DFT results

Within r2SCAN+rVV10, ScCaTlBr6 [P-31c] is found to have a convex hull distance ΔE_hull of 29 meV per atom, a cohesive energy of 3.79 eV atom⁻¹, a calculated density of 4.17 g cm⁻³ and a ΔEf with SOC of -1.808 eV atom⁻¹.
Experimentally, NiCl2·2H2O (C2/m) has a formation enthalpy of -220.4 kcal/mol for NiCl2(H2O)2 (298.15 K). NiCl2·2H2O [C2/m] was studied in r2SCAN+U+rVV10, where its E_form equals -1.08 eV atom⁻¹.
Ca2BN2Cl [Pnma] was studied in r2SCAN, where its a-axis hole mass mh,a equals 1.6 m₀, its c-axis hole mass mh,c equals 5.7 m₀ and its hole effective mass along the b axis equals 6.9 m₀.
Within r2SCAN, Ca2SrCs3F9 [P-3m1] is found to have a volume of 19.4 Å³ per atom.